Calculated properties

According to r2SCAN+rVV10, P21/c ZrO2 with 6.25% of the cations replaced by Zn and 6.25% by Mo (no applied stress, one SQS realization with cell contents Zr28Zn2Mo2O64) has an effective number of nearest neighbors of Zn of 4.8, a d_mean(Zn), bond length of 2.067 Å, an effective number of nearest neighbors of Zr of 6.6, a d_mean(Zr), bond length of 2.137 Å, an effective number of nearest neighbors of Mo of 6.0 and a d_mean(Mo), bond length of 1.952 Å.
According to r²SCAN, an ordered alloy with Ga on 1 of 16 Ge sites in Ge (Fd-3m) (neutral Ge15Ga cell of symmetry F-43m, in shear on (111) along [11-2], other stresses relaxed) (remark: not checked against measurements; earlier instabilities weren't tested) has a theoretical shear strength at the first true-stress peak of 6.20 GPa, an engineering shear strain γ at the ideal shear strength of 28 % and a solute-induced relative change in the ideal shear strength (ISS) of the host of 0.1 %.
According to RPBE//r2SCAN+rVV10, the reaction In (adatom) + Ge (top layer) → In (top layer) + Ge (adatom) (an adatom's exchange into the top layer) on clean Ge(001)-2×1 (2.56 nm² cell) (remark: not checked against measurements) has a reaction energy of 0.54 eV.
According to rev-vdW-DF2, SiHI2 adsorbed on Ru/Si-terminated CsCl-type RuSi(110) precovered with 10.3 Si per nm² (0.97 nm² cell) (remark: this method missed its lab check on clean surfaces) has a formation energy relative to HI(g), SiH4(g) and H2(g) of -2.52 eV and a change in adsorption energy relative to the clean surface (positive = weaker binding) of 0.98 eV.
According to r2SCAN+rVV10, the etch step (*C)3CH + OH(g) → (*C)3C• + H2O(g) (OH• taking H) on H-terminated diamond(111) with one H per top C atom (cell area 0.88 nm²) (remark: not checked against measurements) has a ΔE (separated reactants → separated products) of -0.88 eV, an energy of the adsorbed products relative to the separated reactants, before desorption of -1.21 eV and a desorption energy (E_des) of the gas-phase product of 0.34 eV.
According to HSE06, the Sn(Si)-S(O) associate in α-quartz SiO2 (charge +1, spin 1/2, about C1 symmetry, nucleus: O with 2 Si at 1.62 to 1.63 Å, 3.02 Å from the atom with the most spin) has an a_iso(¹⁷O) of -15.6 MHz, an anisotropic part b of the ¹⁷O hyperfine interaction (A∥ = a_iso + 2b) of -5.22 MHz, a ¹⁷O nuclear quadrupole coupling e²Qq/h of -5.27 MHz, an asymmetry parameter of the electric-field-gradient (EFG) tensor of 0.37, a ∫(ρ↑ − ρ↓) dV over the atom's Voronoi cell of 0.034 electrons and a s-projected spin magnetization within the atom's PAW sphere of 0.002 electrons.
According to RPBE on rescaled r2SCAN geometries, an isolated [100] nanowire with a diameter of 0.99 nm, made of N1 Ta1 (Fm-3m) (wire stoichiometry Ta16N16, 32 atoms in the 1D unit cell, temperature 300 K, axial current flow) (remark: not checked against measurements; functionals differ widely on its moments) has a ballistic conductance at E − EF = -0.2 eV of 8.95 G₀, a ballistic conductance at E − EF = -0.1 eV of 8.68 G₀, a ballistic conductance at E − EF = +0.1 eV of 8.79 G₀ and a ballistic conductance at E − EF = +0.2 eV of 7.68 G₀.
At the r2SCAN on r2SCAN+rVV10 geometries level, a C atom (bonded to 3 H and C; one of 3 alike) of intact adsorbed tBuCOOH on (-111)-oriented monoclinic ZrO2 after surface hydroxylation (4.5 × 10¹⁴ OH/cm² in bridging sites) (adsorbed at a surface density of 0.75 × 10¹⁴ per cm²) (remark: at best metastable, as a reacted form is lower) shows an initial-state Bader charge of C (no core hole) of -0.02 e, a Bader atomic charge q(C) in the core-hole final state, hole charge counted of -1.10 e, a number of electrons gained by the adsorbate on core-hole formation from Bader analysis, which overestimates the charge transfer of 0.08 and a spread of the C 1s initial-state shifts across like atoms (highest minus lowest) of 0.29 eV.
At the optB88-vdW//rev-vdW-DF2 level, dissociation of adsorbed Si2Cl6 into 2 SiCl3* on Co/Si-terminated CoSi(100) precovered with 2.6 CH2CHCH2 nm⁻² (A = 1.17 nm²) (remark: the same calculation in rev-vdW-DF2 missed its lab check on clean surfaces' barriers; it may split as it lands) shows a reaction barrier measured from the adsorbed reactant of 1.48 eV.
According to HSE06, the F(i)-Pt(Si) associate in Si (spin state with total moment 0 μB for defect charge +1 and 1 μB for defect charge 0, metastable form of the defect at charge 0) (remark: it has rearranged away from the named sites; such barriers missed their lab check, and real ones can be far lower) has a Marcus-theory energy barrier to electron capture, initial charge +1 of 0.11 eV and an activation barrier for capture of a hole at charge 0, Marcus model of 1.88 eV.
At the rev-vdW-DF2//r2SCAN+rVV10 level, SiH2Cl2 adsorbed on AlN(10-10), with one NH2 on each top Al and one H on each top N (coverage 1.08 per nm², intact) (remark: not checked against measurements; partly dissociated, with a bond stretched by over 18%) shows an electronic adsorption energy ΔE_ads, exothermic negative of -0.88 eV.
According to r2SCAN-D4//ωB97X-D3(BJ), a reaction intermediate of GaF3 + SnCl4 → GaClF2 + SnCl3F (ligand exchange, gas phase) (2S+1 = 1, both reactant-side and product-side bonds present) (remark: not checked against measurements) has a ΔH(298 K) relative to separated reactants of -83.8 kJ mol⁻¹.
At the LAK on r2SCAN geometries level, a Zn atom (bonded to 4 O; 3.50 Å from the defect) at interstitial H (charge -1; as H on metal; nearest metals Zn at 1.7 Å, Zn at 1.7 Å, Zn at 2.6 Å, Ga at 2.7 Å and Zn at 2.7 Å) in a-GaZnO (Ga:Zn = 1:2) (remark: such values missed their lab check; a learned potential made the glass; usually not the lowest form at this charge) shows a ⁶⁷Zn quadrupole coupling constant (C_Q) of -36.9 MHz.
According to r2SCAN molecular dynamics, the S recoil in S2 W1 (2H, 3-fold W-coordinated PKA, 150 atoms, T = 0 K, r2SCAN+rVV10 lattice constants, PKA direction [0.7 0.3 -1 0.48] at 31° to a bond, impact parameter 0.8 Å on the S atom 4.4 Å ahead) (remark: not checked against measurements; from the kinematics of one head-on collision with a free atom) has a minimum hydrogen ion kinetic energy to reach the recoil threshold for any stable defect of 455 eV, a minimum helium ion kinetic energy to reach the recoil threshold for any stable defect of 136 eV, a minimum boron ion kinetic energy to reach the recoil threshold for any stable defect of 71.3 eV, a minimum fluorine ion kinetic energy to reach the recoil threshold for any stable defect of 57.6 eV, a minimum argon ion kinetic energy to reach the recoil threshold for any stable defect of 54.5 eV and a minimum arsenic ion kinetic energy to reach the recoil threshold for any stable defect of 64.1 eV.
According to r²SCAN, Ge_Sb at the Sb core of the 30° Shockley partial dislocation in Ga1 Sb1 (F-43m) (Burgers vector 1/6⟨112⟩, line along ⟨110⟩, glide plane (111), core structure: glide set, with its core atoms paired along the line, one defect per 17.3 Å of line) has a distance between germanium and its closest atom in the bulk, charge -1 of 2.46 Å and a Lowdin charge of Ge, bulk defect in charge state -1 of -0.10 e.
According to harmonic transition-state theory on rev-vdW-DF2, the surface reaction TaCl(a) → Ta(a) + Cl(a) over Si-terminated TaSi2(10-12) precovered by Si at 15.7 per nm² (A = 1.53 nm²) (remark: this method missed its lab check on clean surfaces' barriers; an adsorbed state may be short-lived; the layer has a lower arrangement that the search missed; the surface itself rearranges; the layer rearranges into a higher form than its reference, and a lower one may exist; the layer is metastable; only an estimate, as no saddle converged) has a log10 kf(200 °C) in s⁻¹ of 2.4, a log10 kf(300 °C) in s⁻¹ of 4.2 and a log10 kf(400 °C) in s⁻¹ of 5.4.